With r²SCAN+rVV10, we obtain for SbB4As3O16 (space group P-4, no. 81) a magnetic moment of 0.00 μB/atom.

Calculations on La2Hg2I (space group P63/mmc) with r²SCAN+rVV10 (remark: the magnetic order is undecided) yield a magnetic moment of 0.13 μB/atom.

With DFT (r2SCAN), we obtain for hafnium dioxide (space group C2/m, no. 12) a magnetic moment of 0.00 μB/atom.

With r²SCAN+rVV10, we obtain for Tl2(IO3)I (space group P-1) a magnetic moment of 0.00 μB/atom.

Calculations on Hg3Br2 (space group C2/m, no. 12) with r²SCAN+D4 yield a magnetic moment of 0.00 μB/atom.

With DFT (r2SCAN), we obtain for θ-TaN (space group P-6m2) a magnetic moment of 0.00 μB/atom.

With r²SCAN+rVV10, we obtain for BaCd2As2 (space group P-3m1) a magnetic moment of 0.00 μB/atom.

With DFT (r2SCAN), we obtain for SrTeO3 (space group P21/m) a magnetic moment of 0.00 μB/atom.

With DFT (r2SCAN), we obtain for Sr2Hg2U3O12 (space group C2/m, no. 12) a magnetic moment of 0.00 μB/atom.

Calculations on Li2PdH3 (space group Cmcm, no. 63) with DFT (r2SCAN) yield a magnetic moment of 0.00 μB/atom.

Calculations on silver bismuthate (space group R-3c, no. 167) with DFT (r2SCAN) yield a magnetic moment of 0.00 μB/atom.

With DFT (PBE), we obtain for CsBiZr2O6 (space group P4/mmm) a magnetic moment of 0.00 μB/atom.